Within AM05, ordered WSeS0.5Te0.5 [Cm] (remark: doubtful: it includes the strain energy of another functional's geometry) is found to have a W2S3Te–W2Se3Te mixing energy (Imm2 endmembers as reference) of 7.870 meV/atom.